Calculated properties

According to PET-OMat-S+D3(BJ) (machine-learned potential), GaAl2P3 (P3m1) (-1.6% biaxial strain in the (0001) plane) has an E(ε) − E(0) of 6.405 meV per atom and a mean in-plane stress (negative in compression) of -3.219 GPa.
According to PET-OMat-S (machine-learned potential), TaNb2P3 (No. 8) (shear strain of +1.5% between the [001] and [010] directions) has an E(ε) − E(0) of 2.106 meV per atom and a shearing stress of 2.717 GPa.
At the PET-OMat-S (machine-learned potential) level, MnGaGe (No. 129) (under biaxial strain of -1% in the (100) plane) shows an E(ε) − E(0) of 1.477 meV per atom and a mean in-plane stress (negative in compression) of -1.618 GPa.
At the CHGNet 0.3.0 (machine-learned potential) level, Mn4GaAlB4 (No. 12) (under biaxial strain of +0.5% in the (010) plane) shows an E(ε) − E(0) of 0.357 meV per atom and a mean in-plane stress (negative in compression) of 1.162 GPa.
At the optB88-vdW level, zinc-blende InSb (F-43m) (-2% uniaxial strain along [001]) shows an E(ε) − E(0) of 1.429 meV per atom and a uniaxial stress (tension positive) of -0.627 GPa.
According to DFT (PBE), rhombohedral KNbO3 (No. 160) (uniaxially strained by -2.4% along [11-20]) has an E(ε) − E(0) of 2.560 meV per atom and a uniaxial stress (tension positive) of -2.813 GPa.
According to PET-OMAD-S (machine-learned potential), CSi3 (No. 156) (uniaxially strained by +2.4% along [0001]) has an E(ε) − E(0) of 6.718 meV per atom and a uniaxial stress (tension positive) of 6.062 GPa.
At the PET-OMAD-S (machine-learned potential) level, In4S5Se (No. 5) (uniaxially strained by -0.5% along [100]) shows an E(ε) − E(0) of 0.127 meV per atom and a uniaxial stress (tension positive) of -0.364 GPa.
According to CHGNet 0.3.0 (machine-learned potential), Cr3SnN (No. 166) (under biaxial strain of -1% in the (11-20) plane) has an E(ε) − E(0) of 1.120 meV per atom and a mean in-plane stress (negative in compression) of -1.448 GPa.
According to GFN1-xTB (tight binding), Al2PAs (No. 160) (uniaxial strain ∥ [1-100]: -1.5%, transverse dimensions constant) has an E(ε) − E(0) of 1.884 meV per atom and a uniaxial stress (tension positive) of -1.895 GPa.
At the PET-OMat-S (machine-learned potential) level, RuCo4Si10 (No. 166) (uniaxial strain ∥ [0001]: +3%, transverse dimensions constant) shows an E(ε) − E(0) of 8.061 meV per atom and a uniaxial stress (tension positive) of 6.252 GPa.
At the DFT (PBE) level, GaAlO3 (No. 8) (+2% biaxial strain parallel to (100), zero out-of-plane strain) (remark: doubtful) shows an E(ε) − E(0) of 9.421 meV per atom.
At the MEAM (force field) level, γ-TiAl (P4/mmm) (-2.4% biaxial strain in the (100) plane) shows an E(ε) − E(0) of 14.08 meV per atom and a mean in-plane stress (negative in compression) of -5.576 GPa.
At the DFT (PBE) level, Na2FBr (No. 59) (under biaxial strain of -2.4% in the (100) plane) shows an E(ε) − E(0) of 4.588 meV per atom and a mean in-plane stress (negative in compression) of -1.436 GPa.
According to DFT (PBE), NaNbN2 (No. 166) (uniaxially strained by -1% along [1-100]) has an E(ε) − E(0) of 1.490 meV per atom and a uniaxial stress (tension positive) of -3.762 GPa.
At the PET-MAD-S 1.6 (machine-learned potential) level, ZrTiSi4 (C2/m) (-0.8% biaxial strain in the (100) plane) shows an E(ε) − E(0) of 1.864 meV per atom and a mean in-plane stress (negative in compression) of -2.430 GPa.
At the PET-MAD-S 1.6 (machine-learned potential) level, an ultrathin sheet of SnPtSe4 (biaxial in-plane strain ε = +2%) shows an E(ε) − E(0) of 8.804 meV per atom and an average in-plane stress (tensile positive) of 1.637 N/m.
According to GFN1-xTB (tight binding), brookite (TiO2) (under biaxial strain of -1.5% in the (100) plane) has an E(ε) − E(0) of 3.006 meV per atom and a mean in-plane stress (negative in compression) of -3.444 GPa.
At the DFT (PBEsol) level, Nb6Co7 mu phase (+3% biaxial strain parallel to (0001), zero out-of-plane strain) (remark: doubtful) shows an E(ε) − E(0) of 35.19 meV per atom.
According to SevenNet-l3i5 (machine-learned potential), TaW2 (No. 69) (uniaxially strained by +2% along [100]) has an E(ε) − E(0) of 3.787 meV per atom and a uniaxial stress (tension positive) of 3.582 GPa.
According to DFT (PBE), MnTe (No. 194) (+2.4% biaxial strain parallel to (0001), zero out-of-plane strain) (remark: doubtful: it relaxed to a cell whose proportions differ from the given one's by over 8%) has an E(ε) − E(0) of 9.957 meV per atom and a mean in-plane stress (negative in compression) of 2.638 GPa.
At the PET-OMat-S (machine-learned potential) level, FeSi-type MnSi (under biaxial strain of -0.5% in the (001) plane) shows an E(ε) − E(0) of 0.636 meV per atom and a mean in-plane stress (negative in compression) of -1.793 GPa.
At the Stillinger-Weber (force field) level, CdHgZn2Te4 (No. 82) (uniaxially strained by +1.5% along [110]) shows an E(ε) − E(0) of 1.022 meV per atom and a uniaxial stress (tension positive) of 0.730 GPa.
At the Tersoff (force field) level, 14H-SiC (P3m1) (+2% biaxial strain in the (0001) plane) shows an E(ε) − E(0) of 14.60 meV per atom and a mean in-plane stress (negative in compression) of 11.19 GPa.
According to PET-OMat-S (machine-learned potential), YGaAl4N6 (No. 8) (under biaxial strain of -0.5% in the (001) plane) has an E(ε) − E(0) of 0.661 meV per atom and a mean in-plane stress (negative in compression) of -1.704 GPa.
According to r2SCAN meta-GGA, Ru4GeSi3 (No. 146) (uniaxially strained by -1.5% along [0001]) has an E(ε) − E(0) of 3.318 meV per atom and a uniaxial stress (tension positive) of -5.279 GPa.
According to PBE+D3(BJ), ZrMoS4 (No. 187) (uniaxially strained by -1.6% along [0001]) has an E(ε) − E(0) of 1.130 meV per atom and a uniaxial stress (tension positive) of -1.036 GPa.
According to DFT (PBEsol), cubic perovskite RbZnF3 (No. 221) (shear strain of +1.5% between the [110] and [001] directions) has an E(ε) − E(0) of 0.368 meV per atom and a shearing stress of 0.573 GPa.
At the PET-OMat-S (machine-learned potential) level, beta-quartz SiO2 (under biaxial strain of -0.5% in the (0001) plane) shows an E(ε) − E(0) of 0.319 meV per atom and a mean in-plane stress (negative in compression) of -0.725 GPa.
At the DFT (PBE) level, TiSnS4 (No. 74) (uniaxial strain ∥ [100]: +2%, transverse dimensions constant) shows an E(ε) − E(0) of 2.190 meV per atom and a uniaxial stress (tension positive) of 1.681 GPa.
At the SevenNet-l3i5 (machine-learned potential) level, PdPt3SiGe3 (No. 6) (under biaxial strain of +0.8% in the (010) plane) shows an E(ε) − E(0) of 0.656 meV per atom and a mean in-plane stress (negative in compression) of 0.815 GPa.
According to DFT (PBEsol), YSc2AlN4 (No. 5) (under biaxial strain of -0.75% in the (100) plane) has an E(ε) − E(0) of 1.996 meV per atom and a mean in-plane stress (negative in compression) of -3.593 GPa.